TaWIr6 intermetallic (space group P-6m2) (-2% (0001) biaxial strain) was studied in DFT (PBEsol), where its cell volume per atom equals 14 Å3/atom.
Within PBEsol+D3, the sodium calcium arsenide NaCaAs (space group F-43m) is found to have an average electron effective mass of 0.20 m0.
Within r2SCAN+rVV10, Ru3Pt2Ni intermetallic (space group C2/m) is found to have an average DOS within approximately ±0.2 eV of the Fermi level of 1.169 states/eV per atom.
Within DFT (LDA), ordered CaSn2Se1.5S1.5 (space group P2/m) is found to have a formation enthalpy of -1.0 eV per atom.
Within r2SCAN+rVV10, WSn2S4Se2 (space group C2/m) is found to have an average DOS within approximately ±0.2 eV of the Fermi level of 0.486 states/eV per atom.
SnGe3C6 (space group I-4m2) was studied in hybrid DFT (HSE06) (remark: doubtful), where its calculated direct gap E_g,dir equals 0.446 eV.
the tungsten oxide WO3 (space group P6_322) was studied in DFT (PBEsol), where its calculated electronic band gap equals 1.2 eV. In the lab, WO3 (P21/c) shows a band gap of 2.8 eV (n-type).
WMo2S4Se2 (space group P3m1) was studied in DFT (LDA), where its calculated electronic band gap equals 0.6 eV.